At the r2SCAN+rVV10 level, a Hf atom (in C2H3Cl2HfO2; bonded to 2 O and 2 Cl, and to 2 O of the surface) of the adsorbed product of the step O-HfCl3* + AcOH → O-HfCl2(OAc)* + HCl (earlier: HfCl4 binds at O-H and loses Cl as HCl) on α-cristobalite SiO2(101) with 4.9 single silanols per nm² (coverage 0.61 per nm²) (remark: the product may have lower forms) shows a z coordinate relative to the highest non-hydrogen atom of the slab without adsorbate of 1.3 Å.